r²SCAN gives tetragonal ZnTiN<sub>2</sub> (zinc titanium nitride) [I-42d] (remark: signs depend on the cell's orientation) a second-harmonic coefficient (d14) of 46.4 pm/V.
r²SCAN gives rhombohedral ordered PbZr<sub>0.5</sub>Ti<sub>0.5</sub>O<sub>3</sub> [R3m] (remark: signs depend on the cell's orientation) a second-harmonic coefficient (d33) of -14.8 pm/V, a second-harmonic coefficient (d22) of 6.59 pm/V and a second-harmonic coefficient (d31) of -1.79 pm/V.
r²SCAN gives Ba2Zn2O2TeSe [P3m1] (remark: signs depend on the cell's orientation) a second-harmonic coefficient (d33) of 5.59 pm/V, a second-harmonic coefficient (d22) of 1.41 pm/V and a second-harmonic coefficient (d31) of -0.41 pm/V.
r²SCAN gives triclinic IrSi<sub>3</sub>P<sub>2</sub> [P1] (remark: signs depend on the cell's orientation) a second-harmonic coefficient (d22) of 11.0 pm/V, a second-harmonic coefficient (d23) of 8.70 pm/V, a second-harmonic coefficient (d31) of 4.94 pm/V and a second-harmonic coefficient (d32) of 2.26 pm/V.
r²SCAN gives tetragonal GaCuCl<sub>4</sub> [P-42c] (remark: signs depend on the cell's orientation) a second-harmonic coefficient (d14) of -0.28 pm/V.
r²SCAN predicts that cubic AlAuHf [F-43m] (remark: signs depend on the cell's orientation) has a second-harmonic coefficient (d14) of -206 pm/V.
r²SCAN predicts that orthorhombic ZnCa<sub>2</sub>O<sub>3</sub> [Cmc2<sub>1</sub>] (remark: signs depend on the cell's orientation) has a second-harmonic coefficient (d33) of 3.92 pm/V, a second-harmonic coefficient (d31) of 0.22 pm/V and a second-harmonic coefficient (d32) of 0.10 pm/V.
r²SCAN gives GaPSe2S2 [P222] (remark: signs depend on the cell's orientation) a second-harmonic coefficient (d14) of -6.92 pm/V.
r²SCAN predicts that cubic Al<sub>6</sub>Ca<sub>4</sub>O<sub>12</sub>Te [I-43m] (remark: signs depend on the cell's orientation) has a second-harmonic coefficient (d14) of -0.79 pm/V.
r²SCAN predicts that rhombohedral Sn<sub>3</sub>SrCs<sub>4</sub>Se<sub>9</sub> [R3] (remark: signs depend on the cell's orientation) has a second-harmonic coefficient (d33) of -28.7 pm/V, a second-harmonic coefficient (d22) of 15.3 pm/V, a second-harmonic coefficient (d31) of 9.36 pm/V and a second-harmonic coefficient (d11) of -6.16 pm/V.
r²SCAN gives Ba2Sr3CaMg2Si4O16 [P3m1] (remark: signs depend on the cell's orientation) a second-harmonic coefficient (d22) of -0.07 pm/V, a second-harmonic coefficient (d31) of -0.05 pm/V and a second-harmonic coefficient (d33) of -0.04 pm/V.
r²SCAN predicts that Na1 O7 P2 Y1 [P21, No. 4] (remark: signs depend on the cell's orientation) has a second-harmonic coefficient (d22) of -0.87 pm/V, a second-harmonic coefficient (d23) of 0.47 pm/V, a second-harmonic coefficient (d16) of 0.45 pm/V and a second-harmonic coefficient (d14) of 0.09 pm/V.